Calculated properties

Q: What does PBEsol give for a Hf dopant on a Cu site (Hf_Cu) in triclinic cupric tungstate (P-1) (1 in 4) (remark: not the ground state; doubtful: two programs disagree under PBEsol)?
A: The density of states within about 0.4 eV of the Fermi energy is 0.291 states/eV per atom, the spin polarisation near the Fermi level is -53.11 % and the total spin moment m_s of the cell is 1 μ_B.

Task: estimate the HSE06 result for a neutral Sn vacancy defect (Vac_Sn) in tetragonal BaNi2Sn2O7 (I4/mmm) (24-atom cell, from the pure elements) (remark: not the ground state; doubtful: it includes the strain energy of another functional's geometry).
Answer: ΔE_f 10.03 eV

Task: estimate the HSE06 result for S substituting for P (site 3 of 7) in Ga6Al2NP7 (R3m) (1 in 21).
Answer: theoretical HOMO-LUMO energy gap ΔE_HL 0.000 eV

Q: What does PBEsol give for Y8FeSb3Te3Se (R-3m)?
A: The theoretical E_g is 0.00 eV.